Calculated properties

We ran r²SCAN+D3(BJ) on C8H16N2O8S2 (P-1) (-1.5% uniaxial strain along [001], other dimensions held) (remark: doubtful) and found that its electron band mass is 4.03 m_0.

We ran DFT-PBEsol on Ba2RuFeO6 (Fm-3m) and found that its total magnetic moment per atom is 0.46 μB/atom.

We ran SCAN+rVV10 on GeTe3 (P4/mmm) and found that its formation energy is 0.03 eV atom⁻¹.

When LiRu5Hf4 (P4/mmm) is calculated with r²SCAN+SOC (remark: doubtful: the average over energy may be far from the value at the Fermi level itself, and can even change the other way), the density of states N(E) averaged over approximately EF ± 0.2 eV is 0.610 states/eV per atom.

When HgAg2SiS3Te (Cm) (biaxially strained by +2% in the (010) plane) is calculated with M08-SO, the calculated smallest valence-to-conduction band gap at the same k-point is 3.123 eV.

When SnFe4Hf3 (R-3m) (lattice fixed to that of Hf3Fe4Al) is calculated with r²SCAN+rVV10, the calculated E_gap is 0.49 eV.

When GaSnF5 (C2/c) is calculated with hybrid DFT (HSE06), the strong-absorption onset (α = 10 μm⁻¹) is 5.307 eV, the optical reflectivity at a wavelength of 589 nm is 6.550 %, the refractive index n (λ = 589 nm) is 1.688, the k (589 nm) is 0.000, the refractive index n (λ = 193 nm) is 1.396 and the k (193 nm) is 0.536.

When Si3As4 (P-43m) is calculated with WC, the B0 is 66 GPa.